{"compound": "Swarts reagent", "space_group": "Ama2, no. 40", "system": "external pressure of 1.5 GPa", "method": "rVV10", "remark": "doubtful: it relaxed to a cell whose proportions differ from the given one's by over 8%; without LO-TO splitting", "highest Γ-point phonon frequency [cm^-1]": 514}
{"compound": "CaMg2La", "space_group": "Fm-3m, no. 225", "method": "DFT-PBEsol", "electron-phonon interaction constant lambda": 0.435, "mean free path of electrons at 300 K [nm]": 3.923}